Compound  Symmetry  System  Method  Result
delta-molybdenum mononitride  P63mc  scandium-on-molybdenum substitution (ScMo) (site 1 of 2), 1 out of 16  r²SCAN  a-axis length 5.761 Å; unit cell dimension c 5.628 Å; atomic volume change ΔΩ/Ω_0 0.647 %
In3Al2AsSb4  C2  -  r²SCAN  a-axis length 14.02 Å; cell parameter along the b axis 6.304 Å; unit cell dimension c 9.948 Å